Q: What does RPA+rSE@PBEsol//r2SCAN+rVV10 give for the SiH2Cl2/α-Al2O3(0001) adsorption system, bare surface (adsorbed without dissociation, 0.73/nm²) (remark: not checked against measurements; at best metastable, as a reacted form is lower in r2SCAN+rVV10)?
A: The adsorption energy (negative if bound) is -0.89 eV.